Simulation summary

According to HSE, the BaSrNCl (11-20) surface in R3m (7.9 Å thin film) has a calculated bandgap of 1.59 eV. According to GGA-PBEsol, the MnPd4 (110) surface in I4/m (12.9 Å thin film) (remark: not the ground state) has a surface energy σ of 2.06 J/m^2. At the r2SCAN+D3(BJ) level, InSb3SeSTe4 in Pm shows a formation energy of -0.23 eV/atom. At the r²SCAN level, a neutral missing magnesium atom (v_Mg) in Mg3Zr4 in P63/m (28-atom host supercell, Zr-rich regime) shows a ΔEf of 1.96 eV. According to PET-MAD-S 1.6 (machine-learned potential), a neutral missing silicon atom (v_Si) (site 8 of 8) in SnSi8C in P1 (supercell size: 30 atoms, reference: pure elements) has a ΔEf of 3.73 eV. At the PET-OMAD-S (machine-learned potential) level, MgZnCd4S2Se4 in Cm shows a polycrystalline transverse sound velocity of 1.843 km s⁻¹ and a Debye temperature (elastic) of 209.7 K. According to MACE-MPA-0+D3(BJ) (machine-learned potential), Ca2BiPO6 in Cmc21 has a volume per atom of 14.1 Å^3/atom. At the MS-PBEl level, the (110) surface of Rb4GaI5 in I4 (15.9 Å film) shows a valence band maximum below the vacuum level of 4.63 eV.